First-principles data

r2SCAN gives Fe2NiAl (P4_2/mmc) a theoretical VBM–CBM gap of 0.0 eV.